DFT results

According to PBE0-D3(BJ)/SMD//B3LYP-D4, the cleavage of the Si–O bond by aqueous F⁻ in the Si(OSiH$_3$)F$_2$-OSiH$_3$ cluster model of SiO$_2$ (1 further explicit water, etchant at 1 mol/L, associative path) (remark: this method missed its lab check; the change with temperature is unreliable; with so few waters the barrier may be far off) has a log10 of the Eyring rate constant per bond (s⁻¹) at 80 °C and 1 M etchant of 0.1.
According to DFT (r2SCAN), an Si atom occupying an Ti site in amorphous Ti$_{35}$Al$_{15}$N$_{50}$ (mean over sites) (remark: not checked against measurements; a learned potential made the glass; some hops don't start from their lowest state; only 2 sites gave a value; sites were chosen for an easy hop of the host's atom) has a vacancy binding energy, E$_b$, with a neighbouring Ti vacancy (positive if attractive) of 0.11 eV and a Q − Q$_{self}$ for the vacancy hop, with Ti as the self-diffusing atom (barrier difference less binding) of 0.16 eV.
At the PBEsol (partly with r²SCAN force constants) + T-matrix and Boltzmann transport level, substitutional As on the O site in monoclinic hafnium oxide (space group P2$_1$/c) (threefold O site, charge +5, As relaxed off the site, like an interstitial beside a vacancy, no free-carrier scattering, averaged over directions) (remark: the same calculation in r2SCAN missed its lab check on dopants that give free carriers; the defect's scattering is probably a little low; the host's anharmonic force constants fit less well than usual) shows a κ$_{ph}$ (T = 300 K, n$_{def}$ = 1 × 10¹⁷ cm⁻³) of 13.1 W m-1 K-1, a lattice thermal conductivity at room temperature for a defect concentration of 1 × 10¹⁸ cm⁻³ of 13.0 W m-1 K-1, a κ$_L$ at room temperature with 1 × 10¹⁹ defects/cm³ of 12.1 W m-1 K-1, a lattice contribution to the thermal conductivity at room temperature with 1 × 10²⁰ defects per cm³ of 8.35 W m-1 K-1 and a κ$_L$ at room temperature with 1 × 10²¹ defects/cm³ of 3.77 W m-1 K-1.
At the r²SCAN ΔSCF on r²SCAN+rVV10 geometries level, a C atom (in C3H9O3Si; bonded to 3 H and O; one of 3 alike) of the adsorbed product of the step O-H* + SiPh(OMe)3 → O-Si(OMe)3* + C6H6 on a-SiO$_2$ (4.1 OH/nm²) (coverage 0.69 per nm²) (remark: not checked against measurements; one small patch, and a learned potential made the glass; the surface is metastable, as it has a lower form; the product may have lower forms) shows a C 1s BE shift, ref. C bonded to 3 H and O in gaseous SiPh(OMe)3 of 0.09 eV.